- monoclinic ZrO2(010) between TiN(001) electrodes with 5.5 more O per nm², O atom (bonded to 4 Zr at 2.13 to 2.34 Å; 4.5 Å into the monoclinic ZrO2(010) from the electrode's outer plane) in a stack: LAK ΔSCF on r2SCAN geometries (remark: atoms' shifts narrowly missed their lab check; one small model of the interface; the shift's zero is unsure by a few tenths of an eV) O 1s binding energy shift relative to the average in monoclinic ZrO2(010) at 3 to 5.5 Å from the metal 0.30 eV
- reaction Ru(CH2CHCHCH2)(PhEt)* → Ru(CH2CHCHCH)(PhEt)* + H* on Ru(0001) precovered with 1.3 PhEt per nm², 1.59 nm² cell, PhEt: ethylbenzene: harmonic transition-state theory on rev-vdW-DF2 (remark: this method missed its lab check on clean surfaces' barriers; may be too fast, as any rise to the separated fragments isn't counted) log10 k_fwd (s⁻¹) at 200 °C 11.4, log10 k_fwd (s⁻¹) at 300 °C 11.5, log10 k_fwd (s⁻¹) at 400 °C 11.7, log10 of the reactive sticking probability at 300 °C, assuming no blocking by the layer 0.0
- subsurface interstitial H under the Si-terminated C54-TiSi2(111) surface, axes a < b < c, the most weakly bound atom of an adsorbed layer of 10.3 H atoms/nm² (7 per cell), with the others left on the surface, most stable site up to 2.15 Å deep: r2SCAN+rVV10 on rescaled rev-vdW-DF2 geometries (remark: the same calculation in rev-vdW-DF2 missed its lab check on pure metals; the clean surface is partly reconstructed; the layer reconstructs the surface, and other reconstructions may be lower) energy with respect to surface-adsorbed H 0.68 eV
- reaction AlH(acac)* → Al(acac)* + H* on Ir(111), acac: acetylacetonate: optB88-vdW//rev-vdW-DF2 (remark: the same calculation in rev-vdW-DF2 missed its lab check; a stray imaginary mode, so a lower structure may lie near; no saddle was found on the path) maximum energy along the proposed reaction path, relative to the adsorbed reactant 0.21 eV
- AlH2(ads) → AlH(ads) + H(ads) on the Mo(110) surface: rev-vdW-DF2 (remark: this method missed its lab check; no saddle, as the path falls straight to the products; the top lies below the separated reactants or products) maximum energy along the proposed reaction path, relative to the adsorbed reactant -0.04 eV
- amorphous oxide with a metal composition of In:Ga:Zn = 1:2:1, Zn atom (bonded to 5 O at 1.94 to 2.13 Å), quenched sample no. 2, free of defects: LAK on r2SCAN geometries (remark: such values missed their lab check; a learned potential made the glass) C_Q (e²qQ/h) of ⁶⁷Zn 23.1 MHz
- gaseous bis(cyclopentadienyl)dihydridotungsten (WCp2H2), W atom (bonded to 2 H and 10 C), isolated molecule: RPBE ΔSCF on r2SCAN+rVV10 geometries (remark: its lab check passed, but lacked some of these elements; its calibration, in a metal, may not carry over; less sure for a transition metal in a compound) W 4f7/2 core-electron binding energy (CEBE) relative to vacuum after calibration to a single measured line 37.01 eV
- the aqueous oxidation of the Ge-Ge bond of Ge(GeH3)2F-GeH3 (a cluster model of germanium) by HO2⁻, 3 further explicit waters, etchant at 1 mol/L, multistep oxidation: PBE0-D3(BJ)/SMD//B3LYP-D4 (remark: this method missed its lab check) Gibbs energy change ΔG for forming the prereaction complex from the separated reactants at 25 °C 20.3 kJ/mol, relative Gibbs energy of the intermediate adduct (25 °C, separated reactants taken as zero) -0.5 kJ/mol, Gibbs free energy change from the free reactants to the second transition state (Ge–O bond forms as the Ge–Ge and O–O bonds break) at 25 °C 64.3 kJ/mol, ΔG(separated reactants → product complex) at 25 °C -348.0 kJ/mol